Computed values

r2SCAN meta-GGA run on solid solution of molybdenum in copper at a temperature of 500 K finished: free energy of segregation to grain boundaries = -0.455 eV, segregation energy at the deepest site = -0.563 eV, volume added per dissolved atom = 5.63 Å³